DFT results

Crystal & Case & Functional & Remark & d_Zn–C of the adsorbed species [Å] & Longest C-C bond length in the adsorbate [Å] \\
\hline
Zn(C2H5)2 adsorbed on Rh(111) with a precoverage of 5.0 C2H5 nm⁻² & supercell area of 1.01 nm² & rev-vdW-DF2 & an adsorbed state may be short-lived; only a state on top of the layer, and a chemisorbed one may have been missed & 1.95 & 1.54 \\